Computed values

Compound, Symmetry, System, Functional, Remark, Result
BiAsSe, Pnma, -, GGA-PBEsol, -, mean atomic volume 25.1 A^3/atom
Au2BrI, P42cm, "sheet, 2 layers", optB88-vdW, doubtful, electron affinity χ 3.41 eV
Mg₇ZnSeTe₇, Pmm2, -, GGA-PBEsol, -, orientationally averaged effective hole mass (harmonic average) 0.415 m_e; isotropic shear modulus μ (Hill approximation) 13.07 GPa; E_VRH 35.23 GPa; maximum zone-centre phonon frequency ω_max of the modelled cell 290.1 1/cm; ΔH_mix relative to Mg₈SeTe₇ (Pmm2) and Zn₈SeTe₇ (Pmm2) 6.644 meV/atom; VRH Poisson's ratio 0.348
Sc₄Pd₂CuIn, R3̄m, "(101̄0) surface plane, 4.1 Å thin film", r²SCAN, -, surface energy σ 1.39 J/m^2